Within r2SCAN on r2SCAN+rVV10 geometries, a C atom (bonded to 2 H, and to O and Al of the surface) of intact adsorbed CH2 on bare α-Al2O3(0001) (coverage 0.73 per nm²) is found to have a net Bader charge of the carbon atom in the ground state of -0.31 e, a Bader atomic charge q(C) in the core-hole final state, hole charge counted of -0.82 e and a Bader electrons gained by the adsorbate upon core-hole creation (overestimates the charge transfer) of 0.61.
Within DFT-r2SCAN, the Al–F complex (Al_{Si}–F_{i}) in 4H-silicon carbide (4H polytype, charge 0, on the Si site with 4 C at 1.88 to 1.89 Å) is found to have a Bader effective charge of an individual C atom at a distance of 3.2 Å from the defect center of -2.77 e, a mean Bader charge on 2 Si atoms at 3.3 Å from the defect centre of 2.74 e, a mean Bader charge on 2 C atoms at 3.4 Å from the defect centre of -2.71 e and a Bader effective charge of an individual Si atom at a distance of 5.1 Å from the defect center of 2.72 e.
Within r2SCAN on r2SCAN+rVV10 geometries, a C atom (in C8H13Pt; bonded to H, 2 C and Pt; one of 4 alike) of the adsorbed product of the step Pt(MeCp)Me3 → Pt(MeCp)Me2* + Me* on bare Cu(111) slab (coverage 1.14 per nm²) (remark: the product may have lower forms; the hole is probably overscreened in this small cell; a charge-transfer final state, so the main line may lie higher) is found to have a Bader atomic charge q(C) in the core-hole final state, hole charge counted of -1.22 e and a Bader electrons gained by the adsorbate upon core-hole creation (overestimates the charge transfer) of 0.71.
A C atom (bonded to H, 2 C and Hf, and to Hf of the surface) of intact adsorbed HfCp(NMe2)3 on hydroxylated (001) surface of monoclinic HfO2 with 7.6 bridging OH groups per nm² (coverage 0.95 per nm²) was studied in r2SCAN on r2SCAN+rVV10 geometries (remark: partly dissociated, with a bond stretched by over 18%; at best metastable, as a reacted form is lower), where its net Bader charge of the carbon atom in the ground state equals -0.26 e, its Bader atomic charge q(C) in the core-hole final state, hole charge counted equals -1.33 e and its Bader electrons gained by the adsorbate upon core-hole creation (overestimates the charge transfer) equals 0.15.
Within r2SCAN on r2SCAN+rVV10 geometries, a C atom (in C6H16HfN2; bonded to 2 H, N and C; one of 2 alike) of the adsorbed product of the step O-H* + O-Hf(NEtMe)3* → (O)2Hf(NEtMe)2* + HNEtMe (earlier: Hf(NEtMe)4 binds at O-H and loses NEtMe as HNEtMe) on hydroxylated (-111) surface of monoclinic ZrO2 with 4.5 bridging OH groups per nm² (coverage 0.75 per nm²) (remark: the product may have lower forms) is found to have a net Bader charge of the carbon atom in the ground state of 0.43 e, a Bader atomic charge q(C) in the core-hole final state, hole charge counted of -0.74 e, a Bader electrons gained by the adsorbate upon core-hole creation (overestimates the charge transfer) of 0.15 and a spread of initial-state C 1s binding-energy shifts over like sites (maximum minus minimum) of 0.23 eV.
Within r2SCAN on r2SCAN+rVV10 geometries, a C atom (in C6H14N; bonded to H, N and 2 C; C-N 1.51 Å, C-C 1.53 Å) of the adsorbed product of the step SiH3(NiPr2) → SiH3* + NiPr2* on W(110), with half a layer of O in threefold hollows (2×1) (coverage 0.88 per nm²) (remark: the product may have lower forms) is found to have a net Bader charge of the carbon atom in the ground state of 0.34 e, a Bader atomic charge q(C) in the core-hole final state, hole charge counted of -0.73 e and a Bader electrons gained by the adsorbate upon core-hole creation (overestimates the charge transfer) of 0.54.
A C atom (in C8H17CoN2; bonded to H, N and 2 C; one of 2 alike) of the adsorbed product of the step O-H* + Co(iPr-amd)2 → O-Co(iPr-amd)* + HiPr-amd (iPr-amd = N,N'-diisopropylacetamidinato) on silanol-terminated SiO2 (α-cristobalite, (101) face) with 4.9 single ≡Si–OH sites per nm² (coverage 0.61 per nm²) was studied in r2SCAN on r2SCAN+rVV10 geometries (remark: the product may have lower forms), where its net Bader charge of the carbon atom in the ground state equals 0.42 e, its Bader atomic charge q(C) in the core-hole final state, hole charge counted equals -0.71 e, its Bader electrons gained by the adsorbate upon core-hole creation (overestimates the charge transfer) equals 0.11 and its spread of initial-state C 1s binding-energy shifts over like sites (maximum minus minimum) equals 0.08 eV.
Within r2SCAN on r2SCAN+rVV10 geometries, a C atom (bonded to H, 2 C and Ru; one of 4 alike) of intact adsorbed Ru(EtCp)2 on bare Rh(111) (coverage 1.01 per nm²) (remark: partly dissociated, with a bond stretched by over 18%) is found to have a net Bader charge of the carbon atom in the ground state of -0.08 e, a Bader atomic charge q(C) in the core-hole final state, hole charge counted of -1.23 e, a Bader electrons gained by the adsorbate upon core-hole creation (overestimates the charge transfer) of 0.86 and a spread of initial-state C 1s binding-energy shifts over like sites (maximum minus minimum) of 0.06 eV.